First-principles data

monoclinic ZrAs2O7 in P21 was studied in r2SCAN meta-GGA, where its theoretical density equals 3.56 g/cc, its energy above the lowest-energy combination of other phases equals 9 meV atom⁻¹ and its cohesive energy (E_coh) equals 5.14 eV atom⁻¹.

Within r2SCANh, monoclinic Ti15TeO32 in Cm is found to have a theoretical density of 4.47 g/cc and an energy above the lowest-energy combination of other phases of 42 meV atom⁻¹.

Within r2SCAN meta-GGA, Y2ScHf2Ge4 in P21/c is found to have a theoretical density of 7.77 g/cc, an energy above the lowest-energy combination of other phases of 10 meV atom⁻¹, a cohesive energy (E_coh) of 5.43 eV atom⁻¹ and a Fermi-level density of states of 0.47 per eV per atom.

Within r2SCAN+rVV10, tetragonal Al2Mg5Te8 in I-4m2 is found to have a theoretical density of 4.04 g/cc, an energy above the lowest-energy combination of other phases of 30 meV atom⁻¹ and a cohesive energy (E_coh) of 3.28 eV atom⁻¹.

tetragonal CuNdCl4 in I41/a was studied in r2SCAN+rVV10, where its theoretical density equals 4.20 g/cc and its energy above the lowest-energy combination of other phases equals 35 meV atom⁻¹.

orthorhombic CuPd3 in Cmmm was studied in r2SCAN meta-GGA, where its theoretical density equals 11.21 g/cc, its energy above the lowest-energy combination of other phases equals 9 meV atom⁻¹, its cohesive energy (E_coh) equals 4.09 eV atom⁻¹ and its Fermi-level density of states equals 1.15 per eV per atom.

Within r2SCAN meta-GGA, monoclinic Th3Cu2S7 in P21/c is found to have a theoretical density of 6.02 g/cc, an energy above the lowest-energy combination of other phases of 136 meV atom⁻¹ and a cohesive energy (E_coh) of 5.54 eV atom⁻¹.

Within r2SCAN meta-GGA, Cs2InRhTe2Se2 in R-3m is found to have a theoretical density of 6.02 g/cc, an energy above the lowest-energy combination of other phases of 107 meV atom⁻¹ and a cohesive energy (E_coh) of 3.22 eV atom⁻¹.

Within r2SCAN+U, monoclinic K2CuV2O8 in Pc is found to have a theoretical density of 2.95 g/cc and an energy above the lowest-energy combination of other phases of 70 meV atom⁻¹.

orthorhombic Al2Os2FeTi in Cmmm was studied in r2SCAN meta-GGA, where its theoretical density equals 10.94 g/cc, its energy above the lowest-energy combination of other phases equals 115 meV atom⁻¹, its cohesive energy (E_coh) equals 5.93 eV atom⁻¹ and its Fermi-level density of states equals 0.49 per eV per atom.

Within r2SCAN+rVV10, trigonal Ga2PtIrMg3Li in P-3m1 (spin-unpolarized) is found to have a theoretical density of 7.44 g/cc, a cohesive energy (E_coh) of 3.89 eV atom⁻¹ and a Fermi-level density of states of 0.374 per eV per atom.

Within r2SCAN+U, tetragonal TiO2 in I4/mmm is found to have a theoretical density of 2.52 g/cc and an energy above the lowest-energy combination of other phases of 80 meV atom⁻¹. When TiO2 (rutile, P42/mnm) is measured, the density is 4.3 g/cm³ (specific gravity).

trigonal CH in P-3m1 was studied in r2SCAN meta-GGA, where its theoretical density equals 1.59 g/cc and its cohesive energy (E_coh) equals 5.09 eV atom⁻¹.

Ti2Ga2O in R-3m was studied in r2SCAN meta-GGA, where its theoretical density equals 6.10 g/cc, its energy above the lowest-energy combination of other phases equals 229 meV atom⁻¹, its cohesive energy (E_coh) equals 4.77 eV atom⁻¹ and its Fermi-level density of states equals 0.71 per eV per atom.

orthorhombic AlMgCsS3 in C2221 was studied in r2SCAN+rVV10, where its theoretical density equals 2.78 g/cc, its energy above the lowest-energy combination of other phases equals 148 meV atom⁻¹ and its cohesive energy (E_coh) equals 4.05 eV atom⁻¹.

Within r2SCAN meta-GGA, monoclinic Al12Ba3S20 in P21 is found to have a theoretical density of 2.81 g/cc, an energy above the lowest-energy combination of other phases of 33 meV atom⁻¹ and a cohesive energy (E_coh) of 4.58 eV atom⁻¹.

Within r2SCAN+rVV10, tetragonal HgAg2SiTe4 in P-42m is found to have a theoretical density of 6.37 g/cc, an energy above the lowest-energy combination of other phases of 50 meV atom⁻¹, a cohesive energy (E_coh) of 2.80 eV atom⁻¹ and a Fermi-level density of states of 0.02 per eV per atom.

orthorhombic Nd3SiTe2 in Immm was studied in r2SCAN+rVV10, where its theoretical density equals 6.45 g/cc, its energy above the lowest-energy combination of other phases equals 17 meV atom⁻¹ and its Fermi-level density of states equals 0.34 per eV per atom.

monoclinic Sn3Ni4Sb9 in Cm was studied in r2SCAN meta-GGA, where its theoretical density equals 7.32 g/cc, its energy above the lowest-energy combination of other phases equals 18 meV atom⁻¹, its cohesive energy (E_coh) equals 3.33 eV atom⁻¹ and its Fermi-level density of states equals 0.31 per eV per atom.

monoclinic VCa16Cs15I16Br32 in Cm was studied in r2SCAN0, where its theoretical density equals 3.84 g/cc.

Within r2SCAN meta-GGA, tetragonal Ga2Nb in I41/amd is found to have a theoretical density of 7.99 g/cc, an energy above the lowest-energy combination of other phases of 39 meV atom⁻¹, a cohesive energy (E_coh) of 4.38 eV atom⁻¹ and a Fermi-level density of states of 0.34 per eV per atom.

monoclinic CuIrNi4NbTe2 in C2/m was studied in r2SCAN meta-GGA, where its theoretical density equals 9.96 g/cc, its energy above the lowest-energy combination of other phases equals 65 meV atom⁻¹, its cohesive energy (E_coh) equals 4.74 eV atom⁻¹ and its Fermi-level density of states equals 0.42 per eV per atom.

hexagonal TaYN2 in P63/mmc was studied in r2SCAN meta-GGA, where its theoretical density equals 10.26 g/cc, its energy above the lowest-energy combination of other phases equals 26 meV atom⁻¹, its cohesive energy (E_coh) equals 7.03 eV atom⁻¹ and its Fermi-level density of states equals 0.02 per eV per atom.

Within r2SCAN meta-GGA, triclinic V2Ti2ThLa3O12 in P1 is found to have a theoretical density of 6.94 g/cc, an energy above the lowest-energy combination of other phases of 48 meV atom⁻¹ and a cohesive energy (E_coh) of 6.95 eV atom⁻¹.